1. MgLaRhSi2 (space group I-4m2), (100) surface plane, 6.2 Å slab: vdW-DF-cx work function Φ 3.31 eV
2. Sr2MoAlO6 (space group Fm-3m), neutral Al-on-Mo antisite defect, supercell of 40 atoms: DFT (r2SCAN) D(E) averaged from about 0.4 eV below to about 0.4 eV above EF 0.176 states/eV per atom, near-EF spin polarization 55.68 %, total magnetization of the cell 0.998 μ_B, maximum local spin moment 0.224 μ_B
3. Cu3In2GaSe6 (space group C2), Cd substituting for Cu (site 2 of 4), on 1 of 6 sublattice sites: AM05 calculated energy separation between the highest filled and lowest empty states 0.000 eV
4. ZrPt5As (space group P4/mmm), Ga substituting for As, on 1 of 4 sublattice sites: PET-OMat-S (machine-learned potential) substitutional energy -1.04 eV